With r2SCAN+rVV10//rev-vdW-DF2, we obtain for the sublimation Mn2(C4H14NSi2)4(s) → Mn2(C4H14NSi2)4(g) (C4H14NSi2 has SMILES C[SiH](C)[N-][SiH](C)C) (molecular crystal, space group P-1, 1 formula unit per primitive cell) (remark: the same calculation in rev-vdW-DF2 missed its lab check on differences between like compounds; the crystal's bond lengths may be wrong, to judge by measurements) a molar enthalpy of sublimation at T = 298 K of 165.9 kJ/mol.
Calculations on solid C15H30N3O6Sb (SMILES CCN(CC)C(=O)[O][Sb]([O]C(=O)N(CC)CC)[O]C(=O)N(CC)CC) (molecular crystal, space group R-3, 2 formula units per primitive cell) with PBE0-D4//rev-vdW-DF2 (remark: the same calculation in rev-vdW-DF2 missed its lab check on differences between like compounds) yield a molar enthalpy of sublimation at T = 298 K of 155.6 kJ/mol.
Calculations on the sublimation 1/2 Ga2(C7H17N2O)2(Me)4(s) → GaC9H23N2O(g) (C7H17N2O has SMILES CN(C)CC([O-])CN(C)C) (molecular crystal, space group P-1, 1 formula unit per primitive cell, hypothetical packing copied from the In analogue, an ordered model of a disordered crystal) with PBE0-D4//rev-vdW-DF2 (remark: the same calculation in rev-vdW-DF2 missed its lab check on differences between like compounds) yield a molar enthalpy of sublimation at T = 298 K of 104.2 kJ/mol.
With r2SCAN-D4//rev-vdW-DF2, we obtain for solid Ti(C4H10Se)2Cl4 (C4H10Se has SMILES CC[Se]CC) (molecular crystal, space group P21/c, 4 formula units per primitive cell) (remark: the same calculation in rev-vdW-DF2 missed its lab check on differences between like compounds) a molar enthalpy of sublimation at T = 298 K of 115.0 kJ/mol.
With r2SCAN-D4//rev-vdW-DF2, we obtain for solid Ga(C5H7O3)3 (C5H7O3 has SMILES COC(=O)C=C(C)[O-]) (molecular crystal, space group P-1, 2 formula units per primitive cell, hypothetical packing copied from the Al analogue) (remark: the same calculation in rev-vdW-DF2 missed its lab check on differences between like compounds) a molar enthalpy of sublimation at T = 298 K of 130.9 kJ/mol.